{"compound": "bare AlN(10-10)", "system": "surface Al atom (bonded to 3 N, and to F of the adsorbate; 0.1 Å above the adsorbate-free surface's top heavy atom; Al-N 1.88 to 1.95 Å, Al-adsorbate F 1.66 Å; one of 2 alike) beside reacted WF6 (split into F4W (on Al and N) and 2 × F (on Al)), coverage 1.08 per nm²", "method": "r2SCAN ΔSCF on r2SCAN+rVV10 geometries", "remark": "its lab check passed, but had no case like this; other products may be lower", "Al 2p3/2 chemical shift referenced to the substrate's own Al 2p3/2 line [eV]": 0.60, "initial-state contribution to the substrate-referenced aluminum 2p3/2 binding-energy shift [eV]": 0.13, "final-state (screening) contribution to the Al 2p3/2 binding energy shift from the substrate line [eV]": 0.47}
{"compound": "clean NiAl(110) surface", "system": "surface Al atom (bonded to 6 Ni and 2 Al, and to N of the adsorbate; 0.3 Å above the adsorbate-free surface's top heavy atom; one of 2 alike) beside intact adsorbed Al(NMe2)3, coverage 1.08 per nm²", "method": "r2SCAN ΔSCF on r2SCAN+rVV10 geometries", "remark": "its lab check passed, but had no case like this", "Al 2p3/2 chemical shift referenced to the substrate's own Al 2p3/2 line [eV]": 0.28, "initial-state contribution to the substrate-referenced aluminum 2p3/2 binding-energy shift [eV]": 0.34, "final-state (screening) contribution to the Al 2p3/2 binding energy shift from the substrate line [eV]": -0.06}
{"compound": "clean RuAl(110) surface", "system": "surface Al atom (bonded to 6 Ru and 4 Al, and to Si of the adsorbate; 0.1 Å below the adsorbate-free surface's top heavy atom) beside reacted SiMeCl3 (split into CH3Si (on Al and Ru) and 3 × Cl (on Al and Ru)), coverage 1.00 per nm²", "method": "PBEsol ΔSCF on r2SCAN+rVV10 geometries", "remark": "its lab check passed, but had no case like this; other products may be lower", "Al 2p3/2 chemical shift referenced to the substrate's own Al 2p3/2 line [eV]": 0.34}
{"compound": "hydroxyl-terminated α-Al2O3(0001) at a bridging OH coverage of 15.3 nm⁻²", "system": "Al atom (bonded to 3 Cl, and to O of the surface) of intact adsorbed AlCl3, coverage 0.73 per nm²", "method": "r2SCAN ΔSCF on r2SCAN+rVV10 geometries", "remark": "its lab check passed, but had no case like this", "Al 2p3/2 chemical shift referenced to the substrate's own Al 2p3/2 line [eV]": 2.11, "initial-state contribution to the substrate-referenced aluminum 2p3/2 binding-energy shift [eV]": 1.95, "final-state (screening) contribution to the Al 2p3/2 binding energy shift from the substrate line [eV]": 0.16}
{"compound": "gaseous chlorodimethylaluminium (AlMe2Cl)", "system": "Al atom (bonded to 2 C and Cl), isolated molecule", "method": "PBEsol ΔSCF on r2SCAN+rVV10 geometries", "remark": "its lab check passed, but lacked some of these elements", "aluminum 2p3/2 core-electron binding energy shift (ΔCEBE) from Al bonded to 3 Cl in gaseous AlCl3 [eV]": -2.04}
{"compound": "(101) face of alpha-cristobalite SiO2 carrying 4.9 hydroxyls per square nanometre as single silanols", "system": "Al atom (bonded to 3 C, and to O of the surface) of intact adsorbed Al(iBu)3, coverage 0.61 per nm²", "method": "r2SCAN ΔSCF on r2SCAN+rVV10 geometries", "remark": "not checked against measurements", "core-level Al 2p3/2 binding-energy shift (relative to Al bonded to 3 C in gaseous Al(iBu)3) [eV]": -1.03, "initial-state part of the Al 2p3/2 shift (relative to Al bonded to 3 C in gaseous Al(iBu)3) [eV]": -0.37, "final-state (screening) part of the Al 2p3/2 shift (relative to Al bonded to 3 C in gaseous Al(iBu)3) [eV]": -0.66}
{"compound": "clean Si(100)-p(2×2) with buckled dimers", "system": "Al atom (in C2H6Al; bonded to 2 C, and to 2 Si of the surface) of reacted AlMe3 (split into C2H6Al (on Si) and CH3 (on Si)), coverage 0.85 per nm²", "method": "r2SCAN ΔSCF on r2SCAN+rVV10 geometries", "remark": "not checked against measurements; other products may be lower", "ΔBE(Al 2p3/2) vs. Al bonded to 3 C in AlMe3(g) [eV]": -2.06, "initial-state part of the Al 2p3/2 shift (relative to Al bonded to 3 C in gaseous AlMe3) [eV]": 0.66, "final-state (screening) part of the Al 2p3/2 shift (relative to Al bonded to 3 C in gaseous AlMe3) [eV]": -2.72}
{"compound": "ZnO(0001) (wurtzite, hydroxylated, 5.6 bridging OH/nm²)", "system": "Al atom (in C2H6Al; bonded to 2 C, and to 2 O of the surface) of reacted AlMe2Cl (split into C2H6Al (on O) and Cl (on Zn)), coverage 0.92 per nm²", "method": "r2SCAN ΔSCF on r2SCAN+rVV10 geometries", "remark": "not checked against measurements; the slab has an unscreened polarization field; other products may be lower", "Al 2p3/2 CLS (reference: Al bonded to 2 C and Cl in AlMe2Cl gas) [eV]": -4.51, "initial-state part of the Al 2p3/2 shift (relative to Al bonded to 2 C and Cl in gaseous AlMe2Cl) [eV]": -3.28, "final-state (screening) part of the Al 2p3/2 shift (relative to Al bonded to 2 C and Cl in gaseous AlMe2Cl) [eV]": -1.23}